Formula, System, Functional, Remark, Initial-state Ga 1s binding-energy shift (relative to its element's mean in the defect-free film) [eV], Initial-state Ga 1s binding-energy shift (relative to the same atom without the defect) [eV]
amorphous In-Ga-Zn oxide (In:Ga:Zn = 1:4:1), "Ga atom (neighbours O at 1.84, 1.85 and 1.85 Å; H at 1.54 Å; nearest metal Zn at 2.90 Å; 1.54 Å from the defect) at an O vacancy with one H 2.0 Å away (charge -1; as H on metal; the missing O was bonded to 1 In and 2 Ga; the metals nearest to the vacant site are Ga at 1.5 Å, In at 1.6 Å, Ga at 2.3 Å, Ga at 3.3 Å and Zn at 3.6 Å)", r²SCAN, "not checked against measurements; a learned potential made the glass; metals trap two of the electrons, and in HSE06 such forms are almost never as stable as charge +1; without the cell's charged background, about 0.2 eV higher per unit of positive charge; with the core hole its sign may differ", -0.15, -0.16